isolated neutral S–Ir atom pair, head-on impact, CM-frame energies, lowest electronic state obtained | scalar-relativistic PBE0 (remark: not checked against measurements; lacks spin-orbit coupling, which matters here) | r_min at 1 eV: 1.605 Å | r_min at 3 eV: 1.554 Å | r_min at 10 eV: 1.440 Å | r_min at 30 eV: 1.273 Å | r_min at 100 eV: 1.044 Å
native copper oxide modeled as Cu2O(100) with 5.6 bridging OH nm⁻², reaction Mo(MeCp)(CO)2(NO) → Mo(CO)2(NO)* + MeCp* (Mo(MeCp)(CO)2(NO) = dicarbonyl(methylcyclopentadienyl)(nitrosyl)molybdenum), 1.43 nm² supercell | r2SCAN+rVV10 (remark: this method missed its lab check on barriers) | activation energy from the adsorbed state: 1.74 eV | transition-state energy referenced to the reactants at infinite separation: 0.84 eV
gas-phase dissociative ionization e⁻ + SiCl(NMe2) → SiCl⁺ + NMe2 + 2 e⁻ | CCSD(T)//ωB97X-D3(BJ) (remark: not checked against measurements) | 0 K thermochemical threshold energy: 11.39 eV
OH-terminated amorphous SiO2 (4.1 OH nm⁻²), band of the Si-O stretch of OH bonded to Si (mixed with the bend of OH bonded to Si; one mode per cell) at the reacting site after the step O-H* + Si(nPr)Cl3 → O-Si(nPr)Cl2* + HCl, cell area 1.5 nm² | GGA-PBEsol (remark: not checked against measurements; one small patch, and a learned potential made the glass; the product may have lower forms) | infrared intensity per cell for polarization perpendicular to the surface: 47 km/mol
t-phase ZrO2 (space group P42/nmc) with 12.5 cation% Gd and 12.5 cation% Nb, relaxed lattice parameters and positions (zero stress), one Zr24Gd4Nb4O64 SQS, no configurational averaging | r2SCAN+rVV10 | effective CN of Gd: 7.8 | average bond length of Gd: 2.344 Å | effective CN of Zr: 6.7 | average bond length of Zr: 2.155 Å | effective CN of Nb: 4.3 | average bond length of Nb: 1.913 Å
gaseous FeCpEt, name: (cyclopentadienyl)(ethyl)iron | ωB97M-V//ωB97X-D3(BJ) (remark: not checked against measurements; a ground state's spin is unsure; a structure keeps a stray imaginary mode) | AIE: 7.32 eV
SiC adsorbed on the Ru (0001) facet | optB88-vdW//rev-vdW-DF2 (remark: the same calculation in rev-vdW-DF2 missed its lab check) | formation energy relative to CH4(g), SiH4(g) and H2(g): 0.33 eV
slab model of the orthorhombic Pca21 ZrO2 (001) surface (free-standing, 6 cation layers), c as the polar axis, negative surface decorated with H⁺ and positive surface with OH⁻, 2 of each per 1×2 cell of area 53 Å² | HSE06 on r2SCAN+rVV10 geometries (remark: not checked against measurements; sensitive to the arrangement of H) | vacuum-level shift on going from the negatively to the positively polarised face: 1.01 eV
isolated neutral K–Pd atom pair, lowest-energy electronic state found | scalar-relativistic r2SCAN | HOMO energy at 0.25 Å: -6.90 eV | HOMO energy at 0.3 Å: -6.79 eV | HOMO energy at 0.35 Å: -6.78 eV | HOMO energy at 0.4 Å: -5.21 eV | HOMO energy at 0.45 Å: -2.15 eV | HOMO energy at 0.5 Å: -2.13 eV
(110) MgF2 surface, reaction Mg(HCOO)* + F* → Mg vacancy + MgF(HCOO)(g) at a top Mg atom (originally bonded to 5 F), 1.58 nm² surface cell | r2SCAN+rVV10 (remark: not checked against measurements) | E_des(etch product): 6.14 eV
hexagonal molybdenum monocarbide (MoC) (P-6m2), cobalt diffusing by the vacancy mechanism, substitutional on the Mo site, paired with V_Mo | RPBE on r2SCAN geometries (remark: not checked against measurements) | Eb(solute–vacancy), with Eb > 0 for attraction: 0.20 eV
antipolar orthorhombic (Pbca) ZrO2 with Gd on 18.8% of the cation sites and compensating vacancies on 4.69% of the O sites, stress-free, one quasi-random Zr26Gd6O61 cell | r²SCAN (remark: not checked against measurements; the antipolar phase is strongly distorted; a more distorted form of the stress-free antipolar phase is lower; 4f levels left out) | computed band gap (counting any defect levels): 3.92 eV
gas-phase dissociative attachment (e + BH2(PH3) → PH3 + BH2⁻) | ωB97M-V//ωB97X-D3(BJ) (remark: not checked against measurements; a ground state's spin is unsure) | 0 K thermochemical threshold energy: 1.22 eV
gas-phase dissociation Mo(CO)4(CNMe)⁺ → Mo(CO)3(CNMe) + CO⁺, CNMe: methyl isocyanide | ωB97M-V//ωB97X-D3(BJ) (remark: not checked against measurements; far from the other functionals) | dissociation energy (T = 0 K): 8.70 eV
interstitial H at the coincidence interface of B20 CoSi(001) with N-terminated TiN(111), one solute atom per 1.15 nm², matched at 6:15 surface cells, rotated by 0°, TiN strained by 1.5% and -2.4% | GGA-PBEsol (remark: the same calculation in r2SCAN missed its lab check; an idealized interface, with no sites tried inside the TiN; the interface was relaxed in a higher electronic state) | solute-induced change in the work of separation per solute atom in the Rice-Wang model, solute on the TiN side after fracture (negative = embrittling): -1.36 eV
gaseous NbCp(CO)3 | ωB97M-V//ωB97X-D3(BJ) | ground-state spin multiplicity: 1